When AuBiOS in Cmme, orthorhombic is calculated with LAK, the N(E) within ~0.2 eV of EF is 0.021 states/eV per atom. We ran AM05 on Sr2FeTaO6 in Fm-3m and found that its N(E) within ~0.2 eV of EF is 0.198 states/eV per atom, its degree of spin polarisation around EF is 9.44 % and its highest spin moment of any atom is 3.921 μ_B. We ran DFT-LDA on Sc3CoPt2 in P4/mmm (+1.5% biaxial strain in the (001) plane, other dimensions held) and found that its N(E) within ~0.2 eV of EF is 0.669 states/eV per atom. When FeV2TeS5 in Cm is calculated with vdW-DF, the N(E) within ~0.2 eV of EF is 0.590 states/eV per atom, the degree of spin polarisation around EF is -65.12 % and the highest spin moment of any atom is 2.377 μ_B.